Simulation summary

With r2SCAN+rVV10, we obtain for the band of the Zn-C stretch of CH2 bonded to C and Zn (one mode per cell) at the reacting site after the step O-SiMe3* + ZnEt2 → O-ZnEt* + SiMe3Et (earlier: SiMe3(NMe2) binds at O-H and loses NMe2 as HNMe2) on hydroxylated α-cristobalite SiO2(101) (single silanols, 4.9 OH/nm²) (A_cell = 1.6 nm²) (remark: such values missed their lab check in r2SCAN+rVV10; the product may have lower forms; less sure, as it couples to atoms that were held) a harmonic frequency of 520 cm⁻¹ and a harmonic frequency with H replaced by D of 480 cm⁻¹.